Simulation summary

formula  case  method  remark  result
the reaction CHCHCHC* + O* → CCHCHC* + OH* on Rh(111)  -  harmonic transition-state theory on rev-vdW-DF2  this method missed its lab check on barriers  lg(k$_{f}$/s⁻¹) at 200 °C, site-normalised, unit coverages 0.1; lg(k$_{f}$/s⁻¹) at 300 °C, site-normalised, unit coverages 2.4; lg(k$_{f}$/s⁻¹) at 400 °C, site-normalised, unit coverages 4.1; log10 k$_{b}$ (s⁻¹ per site, unit coverages) at 300 °C 2.4
reaction Ta(N(CH3)2)(NH)* + H* → Ta(NH)* + HN(CH3)2* on N-terminated ε-TaN(10-11)  -  harmonic transition-state theory on optB88-vdW//rev-vdW-DF2  the same calculation in rev-vdW-DF2 missed its lab check on barriers; the saddle is only one stage's, and another may be higher; DFT didn't follow the whole path  lg(k$_{f}$/s⁻¹) at 200 °C, site-normalised, unit coverages -8.9; lg(k$_{f}$/s⁻¹) at 300 °C, site-normalised, unit coverages -4.9; lg(k$_{f}$/s⁻¹) at 400 °C, site-normalised, unit coverages -2.1; log10 k$_{b}$ (s⁻¹ per site, unit coverages) at 300 °C 4.8
reaction Mo((CH3)3CN)2(N(CH3)2)2* → Mo((CH3)3CN)2(CH3NCH2)(N(CH3)2)* + H* on Mo(110) precovered with 1.1 (CH3)3CN per nm²  in-plane cell area 1.75 nm²  harmonic transition-state theory on r2SCAN+rVV10//rev-vdW-DF2  the same calculation in rev-vdW-DF2 missed its lab check on clean surfaces' barriers; an adsorbed state may be short-lived; may be too fast, as any rise to the separated fragments isn't counted  decadic logarithm of the forward rate coefficient in s⁻¹ at 200 °C 9.8; decadic logarithm of the forward rate coefficient in s⁻¹ at 300 °C 10.4; decadic logarithm of the forward rate coefficient in s⁻¹ at 400 °C 10.8
Br$_{2}$(a) → 2 Br(a) on MoSi$_{2}$(112) (tetragonal, Si termination)  -  harmonic transition-state theory on RPBE//rev-vdW-DF2  the path may rise further; only an estimate, as no saddle converged  decadic logarithm of the forward rate coefficient in s⁻¹ at 200 °C 11.9; decadic logarithm of the forward rate coefficient in s⁻¹ at 300 °C 12.0; decadic logarithm of the forward rate coefficient in s⁻¹ at 400 °C 12.0; log10 k$_{b}$ (s⁻¹ per site, unit coverages) at 300 °C -10.3; log10 of the reactive sticking coefficient at 300 °C 0.0
decomposition of adsorbed CHNH to adsorbed CH and adsorbed NH on Al-terminated θ-CuAl$_{2}$(001)  -  harmonic transition-state theory on r2SCAN+rVV10//rev-vdW-DF2  the same calculation in rev-vdW-DF2 missed its lab check on barriers  decadic logarithm of the forward rate coefficient in s⁻¹ at 200 °C 2.1; decadic logarithm of the forward rate coefficient in s⁻¹ at 300 °C 4.0; decadic logarithm of the forward rate coefficient in s⁻¹ at 400 °C 5.4; log10 k$_{b}$ (s⁻¹ per site, unit coverages) at 300 °C -10.3
the reaction CNH2* → NH2* + C* on Ru(10-15)  -  harmonic transition-state theory on rev-vdW-DF2  this method missed its lab check on barriers  decadic logarithm of the forward rate coefficient in s⁻¹ at 200 °C 3.2; decadic logarithm of the forward rate coefficient in s⁻¹ at 300 °C 5.0; decadic logarithm of the forward rate coefficient in s⁻¹ at 400 °C 6.3; log10 k$_{b}$ (s⁻¹ per site, unit coverages) at 300 °C -1.2
breakup of surface-bound Al(N(CH$_{3}$)$_{2}$)F into AlF and N(CH$_{3}$)$_{2}$ adsorbates on aluminum-terminated gamma-TiAl(110)  -  harmonic transition-state theory on rev-vdW-DF2  this method missed its lab check on barriers  decadic logarithm of the forward rate coefficient in s⁻¹ at 200 °C 4.1; decadic logarithm of the forward rate coefficient in s⁻¹ at 300 °C 5.7; decadic logarithm of the forward rate coefficient in s⁻¹ at 400 °C 6.9; log10 k$_{b}$ (s⁻¹ per site, unit coverages) at 300 °C 8.9
the reaction SiClCH2CHCH2* → SiCH2CHCH2* + Cl* on Ni/Si-terminated NiSi(111)  -  harmonic transition-state theory on optB88-vdW//rev-vdW-DF2  the same calculation in rev-vdW-DF2 missed its lab check on barriers; the surface itself rearranges  decadic logarithm of the forward rate coefficient in s⁻¹ at 200 °C 9.8; decadic logarithm of the forward rate coefficient in s⁻¹ at 300 °C 10.4; decadic logarithm of the forward rate coefficient in s⁻¹ at 400 °C 10.7
the reaction CH3CH2C(O)CHCCC* → CH3CHC(O)CHCCC* + H* on Ir(211)  -  harmonic transition-state theory on RPBE//rev-vdW-DF2  -  decadic logarithm of the forward rate coefficient in s⁻¹ at 200 °C 0.7; decadic logarithm of the forward rate coefficient in s⁻¹ at 300 °C 2.7; decadic logarithm of the forward rate coefficient in s⁻¹ at 400 °C 4.2; log10 k$_{b}$ (s⁻¹ per site, unit coverages) at 300 °C 2.6
CH* → C* + H* on N/Ti-terminated TiN(100)  -  harmonic transition-state theory on optB88-vdW//rev-vdW-DF2  the same calculation in rev-vdW-DF2 missed its lab check on barriers  decadic logarithm of the forward rate coefficient in s⁻¹ at 200 °C -0.1; decadic logarithm of the forward rate coefficient in s⁻¹ at 300 °C 2.3; decadic logarithm of the forward rate coefficient in s⁻¹ at 400 °C 4.0; log10 k$_{b}$ (s⁻¹ per site, unit coverages) at 300 °C 9.1
the reaction Mo(NH2)(OH)* → Mo(H2O)(NH)* on Mo/N-terminated β-Mo2N(001)  -  harmonic transition-state theory on r2SCAN+rVV10//rev-vdW-DF2  the same calculation in rev-vdW-DF2 missed its lab check on barriers; the program warned about an electronic state  decadic logarithm of the forward rate coefficient in s⁻¹ at 200 °C -7.1; decadic logarithm of the forward rate coefficient in s⁻¹ at 300 °C -3.4; decadic logarithm of the forward rate coefficient in s⁻¹ at 400 °C -0.9
dissociation of CHNH$_{2}$* into CHNH* and H* on the Si-terminated TiSi(210) surface (lattice parameters b < c < a)  -  harmonic transition-state theory on optB88-vdW//rev-vdW-DF2  the same calculation in rev-vdW-DF2 missed its lab check on barriers  decadic logarithm of the forward rate coefficient in s⁻¹ at 200 °C 1.4; decadic logarithm of the forward rate coefficient in s⁻¹ at 300 °C 3.5; decadic logarithm of the forward rate coefficient in s⁻¹ at 400 °C 5.0; log10 k$_{b}$ (s⁻¹ per site, unit coverages) at 300 °C 4.6
the reaction NH3* + Cl* → NH2* + HCl* on Al/Rh-terminated RhAl(110)  -  harmonic transition-state theory on rev-vdW-DF2  this method missed its lab check on barriers; only an estimate, as no saddle converged  lg(k$_{f}$/s⁻¹) at 200 °C, site-normalised, unit coverages -2.1; lg(k$_{f}$/s⁻¹) at 300 °C, site-normalised, unit coverages 0.4; lg(k$_{f}$/s⁻¹) at 400 °C, site-normalised, unit coverages 2.1; log10 k$_{b}$ (s⁻¹ per site, unit coverages) at 300 °C 10.8
CH$_{3}$CHCH(a) → CH$_{3}$CCH(a) + H(a) on the Si-terminated (10-12) face of NbSi$_{2}$  -  harmonic transition-state theory on r2SCAN+rVV10//rev-vdW-DF2  the same calculation in rev-vdW-DF2 missed its lab check on barriers  decadic logarithm of the forward rate coefficient in s⁻¹ at 200 °C 6.5; decadic logarithm of the forward rate coefficient in s⁻¹ at 300 °C 7.5; decadic logarithm of the forward rate coefficient in s⁻¹ at 400 °C 8.2; log10 k$_{b}$ (s⁻¹ per site, unit coverages) at 300 °C 4.8
surface reaction H$_{2}$O(ads) + O(ads) → 2 OH(ads) on Ni(111)  -  harmonic transition-state theory on optB88-vdW//rev-vdW-DF2  the same calculation in rev-vdW-DF2 missed its lab check on barriers; a lower minimum lies just before the saddle  lg(k$_{f}$/s⁻¹) at 200 °C, site-normalised, unit coverages 8.9; lg(k$_{f}$/s⁻¹) at 300 °C, site-normalised, unit coverages 9.4; lg(k$_{f}$/s⁻¹) at 400 °C, site-normalised, unit coverages 9.8
reaction Ti(N(CH3)2)4* → Ti(N(CH3)2)3* + N(CH3)2* on Si-terminated C49-TiSi2(021) (axes a < c < b)  -  harmonic transition-state theory on optB88-vdW//rev-vdW-DF2  the same calculation in rev-vdW-DF2 missed its lab check on barriers  decadic logarithm of the forward rate coefficient in s⁻¹ at 200 °C 9.2; decadic logarithm of the forward rate coefficient in s⁻¹ at 300 °C 9.9; decadic logarithm of the forward rate coefficient in s⁻¹ at 400 °C 10.3; log10 k$_{b}$ (s⁻¹ per site, unit coverages) at 300 °C 0.0; log10 of the reactive sticking coefficient at 300 °C 0.0
surface reaction Ru(PF$_{3}$)$_{3}$_ads → Ru(PF$_{3}$)$_{2}$_ads + PF$_{3}$_ads on RuAl(100), Al termination  -  harmonic transition-state theory on r2SCAN+rVV10//rev-vdW-DF2  the same calculation in rev-vdW-DF2 missed its lab check on barriers; the barrier may be too low, as DFT didn't follow the whole path  decadic logarithm of the forward rate coefficient in s⁻¹ at 200 °C -2.9; decadic logarithm of the forward rate coefficient in s⁻¹ at 300 °C 0.0; decadic logarithm of the forward rate coefficient in s⁻¹ at 400 °C 2.1
reaction Co(tmeda)* → Co* + tmeda* on Co(0001)  tmeda: tetramethylethylenediamine  harmonic transition-state theory on RPBE//rev-vdW-DF2  -  decadic logarithm of the forward rate coefficient in s⁻¹ at 200 °C -3.7; decadic logarithm of the forward rate coefficient in s⁻¹ at 300 °C -0.8; decadic logarithm of the forward rate coefficient in s⁻¹ at 400 °C 1.2; log10 k$_{b}$ (s⁻¹ per site, unit coverages) at 300 °C 12.0
Al(CH$_{3}$CH(CH$_{2}$)CH$_{3}$)Cl(ad) dissociation to Al(CH$_{3}$CH(CH$_{2}$)CH$_{3}$)(ad) + Cl(ad) over NiAl(110) (Al/Ni termination)  -  harmonic transition-state theory on r2SCAN+rVV10//rev-vdW-DF2  the same calculation in rev-vdW-DF2 missed its lab check on barriers; no saddle was found on the path  decadic logarithm of the forward rate coefficient in s⁻¹ at 200 °C 9.5; decadic logarithm of the forward rate coefficient in s⁻¹ at 300 °C 10.2; decadic logarithm of the forward rate coefficient in s⁻¹ at 400 °C 10.7; log10 k$_{b}$ (s⁻¹ per site, unit coverages) at 300 °C 13.1
scission of Ni(CH$_{2}$CHCH$_{2}$)$_{2}$* into Ni(CH$_{2}$CHCH$_{2}$)(CH$_{2}$CHCH)* and H* on the (100) face of the δ phase of Ni$_{2}$Si terminated by Ni (axes b < a < c)  -  harmonic transition-state theory on rev-vdW-DF2  this method missed its lab check on barriers  decadic logarithm of the forward rate coefficient in s⁻¹ at 200 °C 8.1; decadic logarithm of the forward rate coefficient in s⁻¹ at 300 °C 9.0; decadic logarithm of the forward rate coefficient in s⁻¹ at 400 °C 9.6; log10 k$_{b}$ (s⁻¹ per site, unit coverages) at 300 °C 8.6; log10 of the reactive sticking coefficient at 300 °C 0.0
elementary step CH$_{3}$C(CH$_{2}$)OH* → CH$_{3}$C(CH)OH* + H* on the Ru/Si-terminated (110) surface of RuSi in the CsCl structure type  -  harmonic transition-state theory on rev-vdW-DF2  this method missed its lab check on barriers  decadic logarithm of the forward rate coefficient in s⁻¹ at 200 °C 3.5; decadic logarithm of the forward rate coefficient in s⁻¹ at 300 °C 5.0; decadic logarithm of the forward rate coefficient in s⁻¹ at 400 °C 6.1; log10 k$_{b}$ (s⁻¹ per site, unit coverages) at 300 °C 7.3; log10 of the reactive sticking coefficient at 300 °C -4.3
CoH(PF$_{2}$)(PF$_{3}$)* → CoH(PF$_{2}$)* + PF$_{3}$* on Al/Co-terminated CoAl(110)  -  harmonic transition-state theory on r2SCAN+rVV10//rev-vdW-DF2  the same calculation in rev-vdW-DF2 missed its lab check on barriers; an earlier saddle may be higher; the slab's lower magnetic state isn't used  decadic logarithm of the forward rate coefficient in s⁻¹ at 200 °C 4.9; decadic logarithm of the forward rate coefficient in s⁻¹ at 300 °C 6.2; decadic logarithm of the forward rate coefficient in s⁻¹ at 400 °C 7.2
the reaction CH3CHCH2* → CH3CHCH* + H* on Co/Si-terminated CoSi(100)  -  harmonic transition-state theory on r2SCAN+rVV10//rev-vdW-DF2  the same calculation in rev-vdW-DF2 missed its lab check on barriers; the slab's lower magnetic state isn't used  decadic logarithm of the forward rate coefficient in s⁻¹ at 200 °C 3.6; decadic logarithm of the forward rate coefficient in s⁻¹ at 300 °C 5.2; decadic logarithm of the forward rate coefficient in s⁻¹ at 400 °C 6.3; log10 k$_{b}$ (s⁻¹ per site, unit coverages) at 300 °C 5.2; log10 of the reactive sticking coefficient at 300 °C -0.2
elementary step AlH$_{2}$I* + * → AlH$_{2}$* + I* on Cu(111)  -  harmonic transition-state theory on optB88-vdW//rev-vdW-DF2  the same calculation in rev-vdW-DF2 missed its lab check on barriers  decadic logarithm of the forward rate coefficient in s⁻¹ at 200 °C 11.9; decadic logarithm of the forward rate coefficient in s⁻¹ at 300 °C 12.1; decadic logarithm of the forward rate coefficient in s⁻¹ at 400 °C 12.1; log10 k$_{b}$ (s⁻¹ per site, unit coverages) at 300 °C 12.3; log10 of the reactive sticking coefficient at 300 °C 0.0